First-principles data

| Formula | Case | Theory | Remark | Result |
|---|---|---|---|---|
| (0001) face of β-Si3N4 carrying 6.0 Si–H and 6.0 NH per nm² | etch step (*N)2(*NH)SiH + HF(g) → (*N)(*NH)SiHF + *NH (HF breaking the Si-N back bond (to *N)), 1.50 nm² cell | rev-vdW-DF2//r²SCAN+rVV10 | not checked against measurements | ΔE_ads prior to reaction (< 0 when bound) -0.48 eV; energy of reaction (infinitely separated reactants to product) 0.08 eV; ΔE_rxn (separated reactants → product, best site found) -0.39 eV |
| bare monoclinic HfO2(-111) | reaction NH3 → NH2* + H* (dissociative adsorption), 1.31 nm² cell | HSE06-D3(BJ)//r²SCAN+rVV10 | not checked against measurements | ΔE_ads of the pre-reaction complex (negative when bound) -1.40 eV; energy change on forming the product from the separated reactants -0.77 eV; ΔE from the isolated reactants to the product at the lowest-energy site found -1.25 eV |